hexagonal gallium(II) telluride by optB86b-vdW → D(E) averaged from about 0.2 eV below to about 0.2 eV above EF 0.019 states/eV per atom